Computed values

r²SCAN, from the Fermi surface predicts that W$_{4}$Re$_{2}$C$_{5}$ [R3m] has a mean plasma frequency of 3.46 eV.

Boltzmann equation in r²SCAN, with Pb's mass set to 118.7 predicts that half-Heusler TiNiPb (temperature: 300, mass of: Pb, mass: 118.7) has a share of the lattice thermal conductivity that is tunnelling between modes at 300 K by the Boltzmann equation in r2SCAN, with one element's mass changed of 1.00 %, a share of the heat-carrying phonons' scattering that is by four-phonon collisions at 300 K by the Boltzmann equation in r2SCAN, with one element's mass changed of 6.0 %, a free path beyond which half of the heat is carried at 300 K by the Boltzmann equation in r2SCAN, with one element's mass changed of 70.7 nm, a lattice thermal conductivity along a at 300 K by the Boltzmann equation in r2SCAN, with one element's mass changed of 13.11 W/(m K), a lattice thermal conductivity along b at 300 K by the Boltzmann equation in r2SCAN, with one element's mass changed of 13.11 W/(m K) and a lattice thermal conductivity along c at 300 K by the Boltzmann equation in r2SCAN, with one element's mass changed of 13.11 W/(m K).